crystal	symmetry	case	theory	unit-cell edge length a [Å]	lattice parameter c [Å]	mean distance between the dopant and its 10 nearest neighbours [Å]	relative change in volume per atom [%]
Ta5Ge3 (tantalum germanide)	I4/mcm	arsenic atom occupying a germanium lattice site (10-fold site), 16.7% As	DFT (r2SCAN)	6.626	12.03	2.799	-0.145